Calculated properties

Mg4ZnSe5 [R3m], Se on Zn's site, in the growth that favours it most / r2SCAN+rVV10 with HSE06 band edges / formation energy with Fermi level in mid gap: 1.46 eV